Computed values

Al2YLaO6 (R32, rhombohedral) by PBEsol → formation energy -3.35 eV/atom